{"compound": "Sc4As2O", "space_group": "I4/mmm", "method": "r2SCAN", "magnetization M [Bohr magnetons per atom]": 0.00}
{"compound": "BeNi2Ge", "space_group": "Fm-3m", "method": "r2SCAN", "magnetization M [Bohr magnetons per atom]": 0.00}
{"compound": "TiZnN2", "space_group": "P3m1", "method": "r2SCAN+rVV10", "magnetization M [Bohr magnetons per atom]": 0.00}
{"compound": "Mg3BeS4", "space_group": "Pmn21", "method": "HSE06", "magnetization M [Bohr magnetons per atom]": 0.00}
{"compound": "Ge2Sb", "space_group": "Cmcm", "method": "r2SCAN", "magnetization M [Bohr magnetons per atom]": 0.00}
{"compound": "Ru2Mo2TaTi2", "space_group": "Pnma", "method": "r2SCAN", "magnetization M [Bohr magnetons per atom]": 0.00}
{"compound": "Hf2CdCaO6", "space_group": "Pmc21", "method": "r2SCAN", "magnetization M [Bohr magnetons per atom]": 0.00}
{"compound": "CeIn5(BO3)6", "space_group": "P-3", "method": "r2SCAN", "remark": "the magnetic order is undecided", "magnetization M [Bohr magnetons per atom]": 0.03}